LDA on r²SCAN+rVV10 geometries predicts that an unsupported (111) nanosheet comprising 2 cationic layers of orthorhombic Pca21-Hf0.5Zr0.5O2 (polar axis c, Hf and Zr in alternate planes, in-plane lattice relaxed, with areas as cut, bare, faces named by its polarization as cut) (remark: not checked against measurements) has an E_rel of the parent crystal (reference: bulk monoclinic P21/c) of 43.3 meV per cation. one-shot HSE06 on r²SCAN+rVV10 orbitals and geometries gives a free-standing (011) film of 2 cation layers cut from polar orthorhombic (Pmn21) HfO2 (indexed on a 3.4 × 5.1 × 3.8 Å cell, bare, faces named by its polarization as cut) (remark: not checked against measurements) an E_rel of the parent crystal (reference: bulk monoclinic P21/c) of 136.2 meV per cation. PBEsol on r²SCAN+rVV10 geometries gives a cubic ZrO2 (111) slab model (space group P-43m, 3 cation layers, no substrate) (bare, held to its symmetry) (remark: not checked against measurements) an E_rel of the parent crystal (reference: bulk monoclinic P21/c) of 100.1 meV per cation.